Simulation summary

Crystal & Space group & System & Theory & Result \\
\hline
Sr2Zr7O16 & R-3 & interstitial Ga & r2SCAN, against HSE06's band edges & ionisation energy of the defect's deepest level with respect to the closer band edge 2.06 eV \\
Ru3Ir5 & I-4m2 & (114) surface & r2SCAN & r²SCAN adsorption energy of O -0.03 eV; ΔE_ads(CO) at the r²SCAN level -2.16 eV; r2SCAN adsorption energy of O relative to that of CO 2.133 eV \\
cubic MnNi7 & No. 225 & C_i defect & r2SCAN & binding energy (BE) of one additional C atom -0.77 eV; ΔV on adding one C atom 7.7 Å³; difference in total cell magnetic moment (with minus without one interstitial C atom) -0.88 μ_B \\
tetragonal CaNi31 & No. 139 & - & r2SCAN & rigidity modulus 87 GPa; Young modulus 228 GPa \\
monoclinic tricobalt tetraselenide & - & - & r2SCAN & net spin moment 0.0 μB per atom \\
cubic ordered In0.75Ga0.25P & No. 215 & - & r2SCAN+rVV10 & crystal density 4.65 g/cm^3; signed distance to the hull of all other phases (positive above) 18 meV per atom; cohesion energy 3.52 eV per atom \\
quaternary Heusler VFeCoSi & - & - & r2SCAN & lowest antisite pair formation energy 0.01 eV \\
orthorhombic lead bismuth niobate & - & - & HSE06 & calculated minimum direct band gap 4.08 eV; crystal density 7.97 g/cm^3; signed distance to the hull of all other phases (positive above) 5 meV per atom \\
orthorhombic Ti3B4 & No. 71 & (001) slab & RPBE & RPBE ΔE_ads(*N) -2.63 eV \\
cubic La3InO6 & No. 206 & - & r2SCAN+rVV10 & rigidity modulus 37 GPa; Young modulus 102 GPa \\
monoclinic ordered Cd0.5Zn0.5Te0.25Se0.75 & No. 5 & - & HSEsol & cell volume per atom 26 Å3/atom \\
Y5Te7 & C2/m & - & r2SCAN & rigidity modulus 25 GPa; Young modulus 61 GPa \\
MgIn2SnAs4 & I-42m & Co on Sn's site & the study of a defect (r2SCAN+rVV10, against HSE06's band edges) & ΔHf of the defect at EF = E_VBM + Eg/2 in its most favorable growth limit 2.54 eV \\
hexagonal TiCoSi & No. 189 & - & r2SCAN & maximum on-site magnetic moment 0.92 μ_B; magnetic polarization J 0.00 T; abs(P(EF)) 0.00 %; energy gain of the FM state over the most stable alternative spin configuration -30 meV per magnetic atom \\
orthorhombic SrAlAs & No. 62 & (001) slab & r2SCAN & adsorption energy of intact N2 (r²SCAN) -0.34 eV \\
tetragonal Co8Pd & No. 139 & Zn in dilute solid solution & r2SCAN & dissolution energy of zinc -0.12 eV; zinc solution energy E_sol at saturation 1.25 eV; change in supercell volume due to one Zn atom -2.9 Å³ \\